When vacancy-trapped helium in cubic cobalt in No. 225 (ferromagnetic state, He–Co coordination number 12) is calculated with RPBE (remark: not checked against measurements), the binding energy E_b between the vacancy and the He interstitial (zero-point vibrations omitted, positive if binding is favourable) is 2.46 eV and the E_bind(He_i–vacancy) incl. ZPE (attraction positive) is 2.47 eV.
We ran r2SCAN on He trapped at a vacancy of Ru in RuSi in Pm-3m (He next to 8 Si and 6 Ru) (remark: not checked against measurements) and found that its binding energy E_b between the vacancy and the He interstitial (zero-point vibrations omitted, positive if binding is favourable) is 4.33 eV and its E_bind(He_i–vacancy) incl. ZPE (attraction positive) is 4.34 eV.